First-principles data

With GGA-PBEsol, we obtain for Ru hopping between interstitial positions in A-lanthanum(III) oxide (path: the lowest for long-range travel within one plane, charge +1) (remark: the supercell may bias an open shell's anisotropy; not checked against measurements) a minimum eigenvalue of ΔPij = Pij(saddle) − ⟨Pij(ground state)⟩, averaged over orientations, P being the elastic dipole tensor (positive for expansion) of 5.3 eV, an intermediate principal component of the activation elastic dipole, saddle point minus orientation-averaged ground state (positive if it expands the crystal) of 7.2 eV and a largest eigenvalue of ΔPij = Pij(saddle) − ⟨Pij(ground state)⟩ averaged over orientations (positive for lattice expansion) of 22.2 eV.
Calculations on gaseous CF3CF(CF2)CN with ωB97M-V//ωB97X-D3(BJ) (remark: not checked against measurements) yield an adiabatic EA with a considerably stretched optimized anion of 2.80 eV.
With r²SCAN, we obtain for wurtzite AlN co-doped with Zn (16.7% of cation sites) and Si (16.7% of cation sites) (fully relaxed, single Al32Zn8Si8N48 SQS) a √(C33^D/ρ) of 10.30 km s⁻¹.
With rev-vdW-DF2//r2SCAN+rVV10, we obtain for the Cl2 + bare siloxane-terminated α-quartz SiO2(0001) system (undissociated, 0.70 molecules/nm²) (remark: not checked against measurements) an adsorption energy, defined as E(adsorbate/surface) − E(surface) − E(free adsorbate) of -0.17 eV.
Calculations on an O–O defect pair (O(As)–O(As)) in GaAs (gallium(III) arsenide) (lowest formation energy configuration for each q) with r²SCAN yield a relaxation volume (charge state +2, electron reservoir at the VBM) of -23.3 Å3, a ΔV_rel (q = +2, EF = EC) of 12.1 Å3, a lowest (most negative or least positive) strain derivative of the formation energy among defect orientations, (001) biaxial tension, charge state +2, Fermi level at the valence band maximum of 105 meV/%, an upper bound over defect orientations of the formation energy change per unit tensile biaxial strain in the (001) plane, charge +2, Fermi level at VBM of 128 meV/%, a rate of change of the formation energy with uniaxial-stress tensile strain along [110], q = +2, Fermi energy at the valence band edge, lowest value over orientations of -29 meV/% and a max ∂E_form/∂ε for [110] uniaxial stress, tension positive, maximum taken over orientations, charge state q = +2, εF = VBM of 133 meV/%.
Calculations on a Ga atom (with a share of the trapped electrons; neighbours O at 1.83, 1.88 and 1.93 Å; nearest metal Ga at 2.42 Å; 2.96 Å from the defect) at interstitial H (charge -1; as a hydroxyl; nearest metals Ga at 2.4 Å, Zn at 2.6 Å, In at 2.6 Å, Ga at 3.0 Å and Ga at 3.1 Å) in amorphous InGaZnO4 of low density (4.75 g/cm³) with r2SCAN ΔSCF (remark: not checked against measurements; a learned potential made the glass; metals trap two of the electrons, and in HSE06 such forms are almost never as stable as charge +1; includes a lasting rearrangement of the glass; without the cell's charged background, about 0.2 eV higher per unit of positive charge) yield a core-electron binding energy shift ΔCEBE of Ga 2p from the Ga mean in the defect-free film of -0.52 eV.
With ωB97M-V/SMD//B3LYP-D4, we obtain for the third intermediate in the aqueous cleavage of the Si-O bond of SiF3-OSi(OH)3 (a cluster model of SiO2) by HF with H3O⁺ (3 further explicit waters, etchant at 1 mol/L, its parts already together, associative path; at this point: adduct) a WBI of the Si–O bond to the leaving group of 0.37, an IAO charge on the central Si atom of 2.01 e and a leaving O atom charge (IAO) of -0.84 e.
Calculations on N hopping between interstitial positions in OsAl [Pm-3m, No. 221] with r²SCAN (remark: not checked against measurements) yield an activation barrier for 3D migration neglecting zero-point vibrational energy of 1.91 eV and a migration energy for three-dimensional diffusion including zero-point energy of 1.89 eV.